Relaxed structures from a DFT study of interstitial F at the coincidence interface of tetragonal MoSi2(110) with O-terminated α-quartz SiO2(0001)

They can include metastable forms and reference structures, such as a clean host or a free molecule. Learned potentials proposed many of the starting structures, and made any amorphous part.

A slab (FMo47O84Si129, net moment 1.7 μB), relaxed in r2SCAN with the first 48 atoms held:
261
Lattice="13.5521 0 0 6.7438 11.755 0 0 0 35.76" pbc="T T F"
Si 11.735 5.017 15.068
Si 16.52 6.663 15.313
Si 7.005 3.799 15.428
Si 12.997 10.16 15.391
Si 10.858 0.272 15.528
Si 2.146 1.629 15.549
O 11.549 3.495 15.582
Si 7.978 8.313 15.636
O 16.354 5.294 16.173
O 13.618 8.91 16.209
O 2.365 0.235 16.319
O 11.591 6.006 16.345
O 16.378 7.924 16.29
O 7.434 2.557 16.372
O 6.739 5.064 16.422
O 17.234 10.795 16.534
O 12.468 11.173 16.567
O 11.331 1.356 16.683
O 1.94 2.75 16.739
O 8.478 7.139 16.692
O 7.2 9.367 16.652
Si 11.523 3.014 17.177
Si 16.282 5.297 17.862
Si 13.972 9.064 17.891
Si 16.12 10.508 17.946
Si 11.7 5.409 17.984
Si 7.162 2.565 18.054
Si 7.144 5.148 18.103
Si 9.457 6.569 18.131
Si 7.121 10.484 18.069
Si 11.685 10.558 18.084
Mo 9.457 11.721 18.245
Si 2.705 2.8 18.276
Mo 13.926 4.008 18.313
Mo 7.139 7.89 18.349
Mo 16.287 7.909 18.286
Mo 18.447 11.67 18.331
Mo 7.171 0.005 18.384
Mo 4.936 3.928 18.43
Mo 9.439 3.941 18.351
Si 13.987 6.564 18.393
Mo 11.673 7.933 18.424
Si 9.317 1.348 18.528
Si 4.974 1.372 18.454
Si 4.962 6.47 18.463
Si 9.544 9.224 18.472
Si 18.451 9.164 18.571
Si 13.327 1.708 18.715
O 4.03 2.934 6.503
O 4.994 1.677 6.697
O 5.432 7.736 6.85
O 13.785 0.62 6.867
O 8.924 5.309 6.886
O 11.013 8.507 6.965
O 15.119 11.376 7.111
O 15.07 5.356 7.186
O 7.631 11.166 7.719
Si 4.434 2.474 7.999
O 8.366 6.202 8.111
O 17.595 9.541 8.066
O 11.453 7.615 8.235
O 15.63 4.369 8.329
Si 5.093 8.261 8.332
Si 9.085 4.774 8.404
O 16.235 9.174 8.429
Si 13.546 0.544 8.464
Si 10.579 8.974 8.453
Si 15.377 10.634 8.486
Si 14.599 5.573 8.722
O 5.463 3.338 8.878
O 3.41 1.7 8.963
O 8.158 3.583 8.963
O 9.076 8.886 8.96
O 12.117 0.209 9.076
O 10.512 4.702 9.118
O 6.395 8.832 9.109
O 13.118 5.209 9.178
O 11.342 10.195 9.186
O 4.344 7.206 9.311
O 14.04 10.123 9.262
O 14.304 1.575 9.442
O 16.225 11.607 9.486
O 15.195 6.767 9.619
Si 6.766 3.549 9.799
Si 7.783 8.755 9.908
Si 11.768 5.092 10.047
Si 2.237 1.773 10.061
Si 12.687 10.222 10.106
Si 10.924 0.047 10.151
Si 16.656 7.013 10.311
O 6.632 4.965 10.563
O 7.831 7.369 10.741
O 2.299 3.214 10.772
O 11.477 6.485 10.825
O 6.852 2.334 10.856
O 7.869 10.007 10.94
O 10.855 1.421 10.995
O 12.669 11.587 10.981
O 2.452 0.584 11.146
O 11.973 3.88 11.108
O 3.409 5.649 11.141
O 12.579 8.941 11.091
O 18 10.541 11.13
O 16.55 8.275 11.33
Si 7.289 6.074 11.529
Si 6.5 1.089 11.809
Si 2.721 4.362 11.816
Si 12.042 7.621 11.831
Si 11.325 2.639 11.918
Si 8.501 11.107 11.929
Si 17.298 9.47 12.122
O 8.596 5.426 12.243
O 14.881 4.819 12.504
O 7.884 0.678 12.561
O 6.134 6.494 12.579
O 13.296 7.009 12.638
O 10.003 3.183 12.689
O 3.802 3.751 12.841
O 10.808 8.067 12.8
O 7.252 11.656 12.807
O 5.364 1.556 12.877
O 12.454 2.072 12.94
O 9.651 10.465 12.879
O 16.2 10.277 13.009
O 18.446 8.815 13.076
Si 9.337 4.506 13.334
Si 14.188 5.936 13.437
Si 15.33 11.477 13.646
Si 13.249 0.924 13.744
Si 4.569 2.667 13.742
Si 5.539 7.47 13.714
Si 10.366 9.303 13.743
O 10.548 5.351 14.017
O 15.358 6.734 14.196
O 8.23 4.088 14.431
O 13.206 5.152 14.447
O 11.713 9.813 14.478
O 14.146 10.861 14.54
O 12.171 0.048 14.614
O 9.581 0.608 14.608
O 4.425 6.691 14.582
O 6.83 7.838 14.637
O 14.324 1.653 14.71
O 3.457 1.943 14.67
O 5.636 3.468 14.654
O 9.279 8.84 14.87
Mo 1.567 1.971 20.506
Si 8.336 3.29 20.509
Si 12.815 3.396 20.532
Si 6.065 4.567 20.541
Si 10.572 4.592 20.458
Si 15.077 4.618 20.505
Mo 8.318 5.917 20.55
Si 10.585 7.222 20.542
Si 15.123 7.238 20.527
Si 8.28 8.503 20.545
Si 12.829 8.549 20.522
Si 8.317 11.127 20.504
Si 12.837 11.111 20.517
Si 17.315 11.126 20.499
Si 8.297 0.642 20.62
Si 3.797 0.654 20.558
Mo 6.053 1.976 20.628
Mo 10.6 1.963 20.602
Si 3.814 3.317 20.575
Mo 3.802 5.922 20.622
Mo 12.84 5.935 20.571
Si 6.075 7.206 20.586
Si 17.302 8.513 20.63
Mo 6.064 9.82 20.628
Mo 10.553 9.837 20.639
Mo 15.093 9.82 20.625
Si 12.839 0.567 20.678
Mo 2.673 0.045 22.841
Si 4.95 1.333 22.814
Si 9.478 1.341 22.808
Si 13.994 1.355 22.822
Si 2.666 2.642 22.803
Si 7.189 2.629 22.836
Si 11.71 2.644 22.842
Mo 4.93 3.942 22.844
Mo 9.453 3.94 22.809
Mo 13.972 3.942 22.807
Si 7.199 5.253 22.791
Si 11.716 5.261 22.79
Si 16.224 5.257 22.837
Si 9.426 6.546 22.773
Si 4.914 6.551 22.821
Si 13.954 6.566 22.777
Mo 7.18 7.857 22.848
Mo 11.701 7.866 22.829
Si 9.439 9.174 22.815
Si 13.969 9.185 22.805
Si 18.484 9.172 22.839
Si 11.699 10.48 22.848
Si 16.201 10.469 22.818
Mo 7.206 0.032 22.869
Mo 11.721 0.034 22.851
Mo 16.223 7.864 22.866
Si 7.179 10.46 22.865
Si 10.555 4.592 25.025
Si 3.788 0.651 25.082
Si 8.332 0.682 25.142
Si 12.845 0.683 25.074
Mo 1.561 2.002 25.073
Mo 6.056 1.978 25.11
Mo 10.602 2.016 25.12
Si 3.813 3.294 25.139
Si 8.328 3.299 25.063
Si 6.037 4.572 25.078
Si 15.089 4.607 25.093
Mo 3.79 5.896 25.092
Mo 8.315 5.886 25.06
Mo 12.852 5.913 25.061
Si 6.053 7.214 25.115
Si 10.584 7.218 25.054
Si 15.115 7.253 25.064
Si 8.299 8.483 25.11
Si 12.814 8.519 25.078
Mo 6.053 9.823 25.076
Mo 10.557 9.812 25.076
Mo 15.083 9.843 25.105
Si 8.296 11.115 25.112
Si 17.366 11.132 25.093
Si 12.82 3.3 25.181
Si 17.378 8.547 25.154
Si 12.834 11.135 25.157
Si 13.918 1.532 27.212
Si 11.645 5.227 27.17
Mo 11.781 0.073 27.273
Si 4.896 1.171 27.334
Si 7.247 2.635 27.279
Mo 9.467 3.977 27.268
Mo 13.953 4.057 27.342
Si 7.114 5.188 27.254
Si 4.909 6.594 27.349
Si 9.48 6.588 27.276
Si 13.993 6.665 27.278
Mo 7.17 7.742 27.299
Mo 11.722 7.807 27.263
Mo 16.262 8.011 27.303
Si 13.896 9.222 27.332
Si 7.138 10.213 27.334
Si 16.306 10.626 27.296
Mo 9.332 11.709 27.295
Mo 7.219 0.043 27.36
Si 9.552 1.398 27.437
Si 2.688 2.455 27.351
Mo 4.923 3.867 27.377
Si 16.268 5.484 27.386
Si 9.484 9.112 27.351
Si 11.596 10.395 27.379
Mo 11.734 2.701 27.833
Mo 18.427 9.167 28.139
Si 0.417 0.087 29.024
Si 2.643 3.948 29.085
Si 8.371 5.737 29.14
Si 12.788 5.767 29.143
Si 5.989 2.12 29.174
Si 15.278 9.653 29.193
F 18.54 9.072 29.994

A slab (FMo47O84Si129, net moment 1.7 μB), relaxed in r2SCAN with the first 48 atoms held:
261
Lattice="13.5521 0 0 6.7438 11.755 0 0 0 35.76" pbc="T T F"
Si 11.735 5.017 15.068
Si 16.52 6.663 15.313
Si 7.005 3.799 15.428
Si 12.997 10.16 15.391
Si 10.858 0.272 15.528
Si 2.146 1.629 15.549
O 11.549 3.495 15.582
Si 7.978 8.313 15.636
O 16.354 5.294 16.173
O 13.618 8.91 16.209
O 2.365 0.235 16.319
O 11.591 6.006 16.345
O 16.378 7.924 16.29
O 7.434 2.557 16.372
O 6.739 5.064 16.422
O 17.234 10.795 16.534
O 12.468 11.173 16.567
O 11.331 1.356 16.683
O 1.94 2.75 16.739
O 8.478 7.139 16.692
O 7.2 9.367 16.652
Si 11.523 3.014 17.177
Si 16.282 5.297 17.862
Si 13.972 9.064 17.891
Si 16.12 10.508 17.946
Si 11.7 5.409 17.984
Si 7.162 2.565 18.054
Si 7.144 5.148 18.103
Si 9.457 6.569 18.131
Si 7.121 10.484 18.069
Si 11.685 10.558 18.084
Mo 9.457 11.721 18.245
Si 2.705 2.8 18.276
Mo 13.926 4.008 18.313
Mo 7.139 7.89 18.349
Mo 16.287 7.909 18.286
Mo 18.447 11.67 18.331
Mo 7.171 0.005 18.384
Mo 4.936 3.928 18.43
Mo 9.439 3.941 18.351
Si 13.987 6.564 18.393
Mo 11.673 7.933 18.424
Si 9.317 1.348 18.528
Si 4.974 1.372 18.454
Si 4.962 6.47 18.463
Si 9.544 9.224 18.472
Si 18.451 9.164 18.571
Si 13.327 1.708 18.715
O 4.012 2.945 6.502
O 4.98 1.689 6.686
O 13.773 0.63 6.862
O 8.919 5.317 6.885
O 5.437 7.738 6.851
O 11.008 8.504 6.967
O 15.115 11.375 7.108
O 15.075 5.348 7.191
O 7.622 11.173 7.707
Si 4.43 2.481 7.994
O 8.364 6.209 8.112
O 17.593 9.543 8.06
O 11.446 7.615 8.24
O 15.632 4.367 8.341
Si 5.093 8.265 8.332
Si 9.084 4.781 8.401
O 16.234 9.177 8.429
Si 13.543 0.55 8.46
Si 10.576 8.978 8.453
Si 15.376 10.637 8.484
Si 14.6 5.574 8.725
O 5.464 3.344 8.868
O 3.415 1.702 8.965
O 8.158 3.59 8.962
O 9.073 8.898 8.961
O 12.118 0.214 9.08
O 10.512 4.706 9.111
O 6.394 8.839 9.109
O 13.118 5.211 9.179
O 11.345 10.199 9.181
O 4.344 7.21 9.31
O 14.042 10.128 9.266
O 14.306 1.58 9.435
O 16.226 11.611 9.481
O 15.194 6.772 9.617
Si 6.765 3.546 9.794
Si 7.781 8.753 9.908
Si 11.767 5.09 10.046
Si 2.238 1.77 10.059
Si 12.686 10.22 10.106
Si 10.923 0.046 10.151
Si 16.657 7.014 10.31
O 6.628 4.954 10.575
O 7.83 7.357 10.725
O 6.849 2.32 10.837
O 2.299 3.205 10.782
O 11.476 6.478 10.831
O 10.851 1.414 11.004
O 7.866 9.992 10.955
O 12.664 11.578 10.994
O 2.45 0.572 11.134
O 11.97 3.873 11.1
O 3.408 5.645 11.132
O 12.578 8.933 11.081
O 17.998 10.535 11.125
O 16.549 8.27 11.335
Si 7.286 6.073 11.528
Si 6.496 1.089 11.806
Si 2.718 4.364 11.816
Si 12.038 7.62 11.831
Si 11.322 2.638 11.919
Si 8.498 11.104 11.93
Si 17.295 9.471 12.122
O 8.593 5.432 12.248
O 14.875 4.828 12.495
O 7.879 0.686 12.565
O 6.131 6.504 12.573
O 13.289 7.016 12.648
O 10.001 3.188 12.687
O 10.801 8.073 12.794
O 7.249 11.664 12.801
O 5.358 1.566 12.868
O 12.451 2.077 12.944
O 3.793 3.761 12.851
O 9.649 10.473 12.886
O 16.194 10.282 13.001
O 18.441 8.821 13.082
Si 9.336 4.509 13.334
Si 14.185 5.939 13.437
Si 15.328 11.481 13.645
Si 13.247 0.927 13.744
Si 4.566 2.672 13.742
Si 5.537 7.474 13.714
Si 10.364 9.307 13.743
O 10.549 5.352 14.017
O 15.357 6.734 14.196
O 8.23 4.088 14.432
O 13.206 5.149 14.446
O 11.714 9.812 14.478
O 14.146 10.862 14.54
O 12.171 0.049 14.614
O 9.581 0.608 14.608
O 4.424 6.692 14.581
O 6.829 7.839 14.638
O 14.325 1.654 14.709
O 3.458 1.942 14.671
O 5.637 3.469 14.653
O 9.279 8.84 14.87
Mo 1.566 1.972 20.506
Si 8.338 3.292 20.509
Si 12.815 3.395 20.532
Si 6.066 4.569 20.541
Si 10.573 4.592 20.457
Si 15.078 4.617 20.506
Si 10.586 7.222 20.547
Si 15.122 7.237 20.528
Si 8.28 8.502 20.546
Si 12.829 8.548 20.522
Si 8.316 11.126 20.502
Si 12.836 11.111 20.514
Si 17.316 11.125 20.499
Si 8.298 0.642 20.616
Si 3.796 0.654 20.555
Mo 6.054 1.977 20.624
Mo 10.601 1.963 20.599
Si 3.814 3.318 20.575
Mo 3.801 5.922 20.622
Mo 8.32 5.918 20.553
Mo 12.839 5.935 20.572
Si 6.076 7.205 20.587
Si 17.303 8.512 20.63
Mo 6.064 9.818 20.628
Mo 10.553 9.835 20.637
Mo 15.093 9.818 20.624
Si 12.838 0.566 20.681
Mo 2.673 0.041 22.834
Si 4.947 1.337 22.804
Si 9.48 1.341 22.799
Si 13.99 1.351 22.827
Si 2.664 2.64 22.804
Si 7.191 2.635 22.828
Si 11.71 2.642 22.845
Mo 4.929 3.945 22.84
Mo 9.458 3.943 22.811
Mo 13.97 3.942 22.807
Si 7.202 5.255 22.797
Si 11.714 5.26 22.79
Si 16.226 5.258 22.835
Si 9.431 6.547 22.785
Si 4.915 6.55 22.823
Si 13.953 6.565 22.784
Mo 7.182 7.855 22.85
Mo 11.703 7.866 22.836
Si 9.44 9.173 22.816
Si 13.966 9.185 22.807
Si 18.482 9.171 22.841
Si 11.699 10.477 22.841
Si 16.202 10.471 22.819
Mo 7.204 0.034 22.857
Mo 11.717 0.03 22.851
Mo 16.224 7.863 22.865
Si 7.176 10.457 22.864
Si 8.342 3.307 25.049
Si 10.572 4.601 25.044
Si 3.777 0.653 25.059
Si 8.332 0.698 25.115
Si 12.829 0.668 25.081
Mo 1.555 1.99 25.074
Mo 6.054 1.986 25.09
Mo 10.605 2.008 25.116
Si 3.812 3.292 25.14
Si 6.041 4.579 25.088
Si 15.09 4.59 25.084
Mo 3.796 5.897 25.096
Mo 8.325 5.894 25.072
Mo 12.851 5.918 25.065
Si 6.059 7.213 25.116
Si 10.597 7.224 25.07
Si 15.123 7.261 25.053
Si 8.305 8.483 25.113
Si 12.824 8.528 25.113
Mo 6.051 9.815 25.072
Mo 10.564 9.814 25.076
Mo 15.078 9.847 25.088
Si 8.289 11.109 25.106
Si 17.345 11.12 25.122
Si 12.826 11.151 25.124
Si 12.817 3.29 25.186
Si 17.376 8.548 25.166
Si 13.908 1.481 27.227
Si 7.248 2.71 27.242
Mo 9.489 3.972 27.245
Si 11.692 5.234 27.244
Si 14.081 6.49 27.198
Mo 11.74 0.035 27.284
Mo 7.18 0.139 27.317
Si 4.852 1.21 27.276
Mo 13.978 4.003 27.32
Si 7.129 5.193 27.295
Si 4.911 6.605 27.342
Si 9.527 6.583 27.295
Mo 7.178 7.745 27.3
Mo 11.778 7.852 27.331
Mo 16.229 7.949 27.295
Si 13.933 9.402 27.349
Si 7.136 10.201 27.332
Mo 9.33 11.701 27.278
Si 9.512 1.357 27.432
Si 2.659 2.449 27.369
Mo 4.926 3.858 27.371
Si 16.29 5.415 27.372
Si 9.506 9.113 27.352
Si 11.606 10.449 27.362
Si 16.218 10.559 27.357
Mo 11.696 2.646 27.773
Mo 18.409 9.162 28.136
Si 0.396 0.042 29.049
Si 6.079 1.966 29.108
Si 2.671 3.922 29.117
Si 14.087 7.877 29.095
Si 8.375 5.819 29.16
Si 12.865 5.831 29.242
F 18.336 9.084 29.984

A slab (Mo47O84Si129, net moment 1.5 μB), relaxed in r2SCAN with the first 48 atoms held:
260
Lattice="13.5521 0 0 6.7438 11.755 0 0 0 35.76" pbc="T T F"
Si 11.735 5.017 15.068
Si 16.52 6.663 15.313
Si 7.005 3.799 15.428
Si 12.997 10.16 15.391
Si 10.858 0.272 15.528
Si 2.146 1.629 15.549
O 11.549 3.495 15.582
Si 7.978 8.313 15.636
O 16.354 5.294 16.173
O 13.618 8.91 16.209
O 2.365 0.235 16.319
O 11.591 6.006 16.345
O 16.378 7.924 16.29
O 7.434 2.557 16.372
O 6.739 5.064 16.422
O 17.234 10.795 16.534
O 12.468 11.173 16.567
O 11.331 1.356 16.683
O 1.94 2.75 16.739
O 8.478 7.139 16.692
O 7.2 9.367 16.652
Si 11.523 3.014 17.177
Si 16.282 5.297 17.862
Si 13.972 9.064 17.891
Si 16.12 10.508 17.946
Si 11.7 5.409 17.984
Si 7.162 2.565 18.054
Si 7.144 5.148 18.103
Si 9.457 6.569 18.131
Si 7.121 10.484 18.069
Si 11.685 10.558 18.084
Mo 9.457 11.721 18.245
Si 2.705 2.8 18.276
Mo 13.926 4.008 18.313
Mo 7.139 7.89 18.349
Mo 16.287 7.909 18.286
Mo 18.447 11.67 18.331
Mo 7.171 0.005 18.384
Mo 4.936 3.928 18.43
Mo 9.439 3.941 18.351
Si 13.987 6.564 18.393
Mo 11.673 7.933 18.424
Si 9.317 1.348 18.528
Si 4.974 1.372 18.454
Si 4.962 6.47 18.463
Si 9.544 9.224 18.472
Si 18.451 9.164 18.571
Si 13.327 1.708 18.715
O 4.026 2.934 6.503
O 4.992 1.677 6.696
O 13.777 0.623 6.863
O 8.919 5.309 6.887
O 5.434 7.736 6.851
O 11.012 8.506 6.965
O 15.12 11.375 7.109
O 15.071 5.355 7.186
O 7.625 11.167 7.711
Si 4.435 2.474 7.998
O 8.365 6.201 8.114
O 17.594 9.541 8.065
O 11.451 7.614 8.235
O 15.632 4.368 8.329
Si 5.093 8.262 8.332
Si 9.085 4.774 8.404
O 16.234 9.174 8.428
Si 13.544 0.544 8.461
Si 10.578 8.974 8.453
Si 15.377 10.634 8.484
Si 14.6 5.571 8.722
O 5.465 3.338 8.876
O 3.414 1.699 8.965
O 8.16 3.582 8.966
O 9.075 8.888 8.96
O 12.118 0.209 9.079
O 10.515 4.702 9.113
O 6.395 8.834 9.109
O 13.121 5.205 9.18
O 11.343 10.194 9.186
O 4.345 7.207 9.311
O 14.04 10.125 9.261
O 14.306 1.575 9.438
O 16.225 11.608 9.484
O 15.195 6.767 9.618
Si 6.767 3.546 9.799
Si 7.782 8.754 9.908
Si 11.769 5.091 10.046
Si 2.238 1.772 10.06
Si 12.687 10.22 10.106
Si 10.923 0.046 10.151
Si 16.656 7.013 10.31
O 6.632 4.961 10.567
O 7.831 7.365 10.738
O 2.296 3.212 10.772
O 11.478 6.483 10.824
O 6.849 2.329 10.852
O 7.869 10.003 10.943
O 10.852 1.419 10.997
O 12.668 11.583 10.985
O 2.451 0.582 11.144
O 11.97 3.878 11.107
O 3.409 5.648 11.139
O 12.582 8.937 11.088
O 17.998 10.539 11.13
O 16.549 8.273 11.331
Si 7.289 6.073 11.529
Si 6.5 1.087 11.809
Si 2.721 4.361 11.815
Si 12.042 7.619 11.83
Si 11.324 2.637 11.919
Si 8.501 11.106 11.929
Si 17.297 9.469 12.123
O 8.597 5.426 12.243
O 14.883 4.819 12.506
O 7.885 0.677 12.559
O 6.135 6.495 12.579
O 13.295 7.008 12.639
O 10.003 3.183 12.691
O 3.803 3.748 12.837
O 10.807 8.068 12.797
O 7.253 11.657 12.807
O 5.366 1.554 12.88
O 12.453 2.071 12.94
O 9.652 10.466 12.879
O 16.198 10.276 13.009
O 18.446 8.815 13.076
Si 9.337 4.506 13.334
Si 14.188 5.936 13.437
Si 15.33 11.477 13.646
Si 13.249 0.924 13.745
Si 4.57 2.666 13.742
Si 5.539 7.47 13.714
Si 10.366 9.304 13.742
O 10.548 5.351 14.017
O 15.357 6.735 14.197
O 8.23 4.089 14.431
O 13.206 5.15 14.447
O 11.713 9.812 14.478
O 14.145 10.862 14.539
O 12.171 0.048 14.615
O 9.581 0.607 14.608
O 4.424 6.69 14.581
O 6.829 7.838 14.639
O 14.324 1.654 14.71
O 3.457 1.943 14.67
O 5.636 3.469 14.653
O 9.278 8.839 14.868
Mo 1.566 1.972 20.509
Si 8.338 3.293 20.509
Si 12.815 3.395 20.532
Si 6.066 4.57 20.543
Si 10.573 4.592 20.456
Si 15.078 4.618 20.505
Si 10.585 7.223 20.547
Si 15.122 7.237 20.526
Si 8.28 8.501 20.546
Si 12.828 8.548 20.523
Si 8.316 11.127 20.499
Si 12.836 11.111 20.513
Si 17.316 11.125 20.497
Si 8.297 0.642 20.615
Si 3.796 0.654 20.553
Mo 6.054 1.978 20.625
Mo 10.601 1.962 20.601
Si 3.815 3.319 20.576
Mo 3.802 5.923 20.624
Mo 8.32 5.918 20.557
Mo 12.84 5.935 20.573
Si 6.077 7.205 20.586
Si 17.303 8.512 20.628
Mo 6.064 9.819 20.626
Mo 10.553 9.836 20.637
Mo 15.093 9.819 20.627
Si 12.835 0.568 20.683
Mo 2.673 0.041 22.834
Si 4.947 1.339 22.803
Si 9.481 1.341 22.793
Si 13.991 1.349 22.828
Si 2.666 2.641 22.804
Si 7.191 2.637 22.827
Si 11.709 2.641 22.843
Mo 4.931 3.944 22.843
Mo 9.46 3.94 22.812
Mo 13.968 3.941 22.809
Si 7.203 5.255 22.805
Si 11.711 5.262 22.788
Si 16.227 5.257 22.842
Si 4.918 6.547 22.823
Si 9.43 6.548 22.788
Si 13.949 6.565 22.782
Mo 11.701 7.867 22.836
Si 9.443 9.172 22.812
Si 13.965 9.186 22.814
Si 18.486 9.173 22.839
Si 7.176 10.46 22.844
Si 11.7 10.478 22.837
Si 16.201 10.474 22.819
Mo 7.204 0.037 22.858
Mo 11.723 0.024 22.862
Mo 7.179 7.864 22.854
Mo 16.224 7.863 22.862
Si 8.34 3.31 25.044
Si 10.569 4.611 25.049
Si 3.782 0.657 25.055
Si 8.328 0.697 25.12
Si 12.831 0.679 25.096
Mo 1.558 1.986 25.072
Mo 6.05 1.989 25.093
Mo 10.608 1.997 25.125
Si 3.813 3.292 25.144
Si 6.044 4.579 25.103
Si 15.09 4.593 25.095
Mo 3.795 5.891 25.096
Mo 8.323 5.897 25.069
Mo 12.844 5.922 25.064
Si 6.056 7.192 25.134
Si 10.594 7.224 25.08
Si 15.111 7.257 25.054
Si 8.317 8.481 25.098
Si 12.82 8.53 25.115
Si 17.347 8.522 25.109
Mo 6.033 9.808 25.117
Mo 10.563 9.818 25.074
Mo 15.072 9.853 25.084
Si 8.296 11.114 25.096
Si 17.328 11.121 25.15
Si 12.824 11.155 25.122
Si 12.834 3.303 25.16
Si 13.955 1.485 27.248
Si 7.25 2.714 27.24
Mo 9.487 3.968 27.225
Si 14.071 6.488 27.204
Mo 7.179 0.141 27.316
Mo 11.756 0.05 27.345
Si 4.857 1.21 27.278
Mo 13.975 4.006 27.319
Si 7.141 5.2 27.334
Si 11.685 5.253 27.271
Si 9.511 6.584 27.334
Mo 7.192 7.764 27.278
Mo 11.774 7.855 27.333
Mo 16.208 7.935 27.263
Si 13.917 9.399 27.346
Mo 9.336 11.709 27.27
Si 2.669 2.46 27.377
Mo 4.931 3.866 27.382
Si 16.278 5.41 27.372
Si 4.917 6.562 27.432
Si 9.518 9.11 27.358
Si 7.245 10.214 27.361
Si 11.603 10.453 27.364
Si 9.482 1.353 27.486
Mo 18.421 9.209 27.509
Si 16.154 10.563 27.482
Mo 11.667 2.64 27.609
Si 0.326 0.042 29.082
Si 6.054 2.004 29.107
Si 2.653 3.929 29.13
Si 14.087 7.877 29.099
Si 8.365 5.835 29.212
Si 12.89 5.824 29.259
